DFT results

With DFT (r2SCAN), we obtain for GdRhIn (P-62m, hexagonal) a Gd 5d projected DOS at the Fermi level (states/eV per Gd atom) of 0.63, a Gd 4f projected DOS at the Fermi level (states/eV per Gd atom) of 0.042, a Rh 4d projected DOS at the Fermi level (states/eV per Rh atom) of 0.43, an In 5s projected DOS at the Fermi level (states/eV per In atom) of 0.038 and an In 5p projected DOS at the Fermi level (states/eV per In atom) of 0.56. With DFT (r2SCAN), we obtain for MgCu4In (F-43m, cubic) a Cu 3d projected DOS at the Fermi level (states/eV per Cu atom) of 0.13, an In 5s projected DOS at the Fermi level (states/eV per In atom) of 0.059 and an In 5p projected DOS at the Fermi level (states/eV per In atom) of 1.04.